Calculated properties

| Compound | Space group | System | Method | Mean distance from Ta to its 9 nearest neighbours [Å] | Mean distance from Nb to its 9 nearest neighbours [Å] |
|---|---|---|---|---|---|
| monoclinic ordered Ta0.5Nb0.5Sb2 | P2/c, monoclinic | 2/2 SL | GGA-PBEsol | 2.915 | 2.914 |